According to r²SCAN+rVV10 on r²SCAN geometries, cleavage through a sheet of Ge on Cu sites in the (100) plane of Cu [Fm-3m] (3.92 Ge per nm² or 1 per 4 primitive cells of the plane, neutral cell, cut between atomic planes 1.79 Å apart) (remark: not checked against measurements) has a relaxed work of separation W_sep (both surfaces combined) of 3.57 J m-2. At the PBEsol on rescaled r²SCAN geometries level, cleavage along a (111) plane decorated with H interstitials in rhodium (Rh) [Fm-3m] (1 H per 3 primitive in-plane unit cells (planar density 5.33 × 10¹⁴ cm⁻²), electrically neutral cell, fracture plane between layers initially 2.19 Å apart) (remark: not checked against measurements; may be of another magnetic state) shows a relaxed work of separation W_sep (both surfaces combined) of 4.23 J m-2. According to PBEsol on rescaled r²SCAN geometries, decohesion between adjacent (010) planes in disilicon dinitride oxide (Si2N2O) [Cmc21] (Si2N2O-type (a > b > c), N termination on both surfaces, cleavage between atomic layers 1.37 Å apart) (remark: not checked against measurements) has a work of cleavage into two relaxed (1×1) surfaces of 4.35 J m-2, an unrelaxed cleavage energy (total for both faces) of 5.89 J m-2 and a critical stress σ_c for rigid cleavage, estimated at the r²SCAN peak-stress opening of 47.9 GPa. At the r²SCAN+rVV10 on r²SCAN geometries level, decohesion between adjacent (001) planes in barium titanate (BaTiO3) [P4mm] (tetragonal perovskite, cleaved between planes 1.97 Å apart, O-terminated on one face and Ba-terminated on the other) (remark: not checked against measurements; in r2SCAN the structure is unstable, or nearly so, even before it's strained; may depend on the slab's thickness) shows a work of cleavage into two relaxed (1×1) surfaces of 3.10 J m-2 and an unrelaxed cleavage energy (total for both faces) of 3.51 J m-2. At the r²SCAN+rVV10 on r²SCAN geometries level, cleavage on the (0001) plane of MoSi2 [P6222] (C40 structure, cut between atomic planes 2.19 Å apart, with Mo and Si outermost on both sides) (remark: not checked against measurements; treated as a metal, though r2SCAN gives it a small gap) shows a work of cleavage into two relaxed (1×1) surfaces of 4.80 J m-2, an unrelaxed cleavage energy (total for both faces) of 5.19 J m-2 and a critical stress σ_c for rigid cleavage, estimated at the r²SCAN peak-stress opening of 36.7 GPa. According to DFT (r2SCAN), cleavage on the (011) plane of PtSi [Pnma] (MnP-type structure, axes b < a < c, cut between atomic planes 1.03 Å apart, with Si outermost on both sides) (remark: not checked against measurements; in r2SCAN the structure is unstable, or nearly so, even before it's strained) has a work of cleavage into two relaxed (1×1) surfaces of 2.44 J m-2, an unrelaxed cleavage energy (total for both faces) of 2.87 J m-2, a maximum traction under rigid separation of 23.2 GPa, a critical opening δ_c at peak cohesive stress of 0.45 Å and an unrelaxed cleavage energy per broken bond of 0.58 eV. According to HSE06 on r²SCAN geometries, decohesion between adjacent (311) planes in carbon (C) [Fd-3m] (interlayer spacing 0.80 Å at the cleavage plane) (remark: not checked against measurements) has a work of cleavage into two relaxed (1×1) surfaces of 13.78 J m-2. At the RPBE on rescaled r²SCAN geometries level, cleavage fracture on a (111) plane decorated with Cd_Ir substitutional defects in iridium (Ir) [Fm-3m] (1 Cd per 4 primitive in-plane unit cells (planar density 3.91 × 10¹⁴ cm⁻²), electrically neutral cell, fracture plane between layers initially 2.22 Å apart) (remark: not checked against measurements) shows a relaxed work of separation W_sep (both surfaces combined) of 3.21 J m-2. According to r²SCAN+rVV10 on r²SCAN geometries, cleavage on the (110) plane of AlSb [F-43m] (cut between atomic planes 2.18 Å apart, with Al and Sb outermost on both sides) (remark: not checked against measurements) has a work of cleavage into two relaxed (1×1) surfaces of 1.523 J m-2, an unrelaxed cleavage energy (total for both faces) of 2.36 J m-2 and a critical stress σ_c for rigid cleavage, estimated at the r²SCAN peak-stress opening of 13.4 GPa. According to DFT (r2SCAN), decohesion between adjacent (211) planes in niobium (Nb) [Im-3m] (interlayer spacing 1.35 Å at the cleavage plane) (remark: not checked against measurements; r2SCAN probably overstates the clean faces' magnetism) has a work of cleavage into two relaxed (1×1) surfaces of 5.05 J m-2, an unrelaxed cleavage energy (total for both faces) of 5.32 J m-2, a maximum traction under rigid separation of 27.6 GPa, a critical opening δ_c at peak cohesive stress of 0.8 Å and an unrelaxed cleavage energy per broken bond of 0.56 eV.